DFT results

Within r2SCAN on r2SCAN+rVV10 geometries, a surface Ir atom (bonded to O and 9 Ir, and to N of the adsorbate; 1.1 Å below the adsorbate-free surface's top heavy atom; one of 2 alike) beside adsorbed atomic N on (2×2)-O_fcc/Ir(111) at θ_O = 0.25 (coverage 0.98 per nm²) is found to have an atoms-in-molecules (AIM) charge on Ir in the ground state of 0.42 e and a net Bader charge of the core-ionized iridium atom, core-hole charge included of 0.25 e.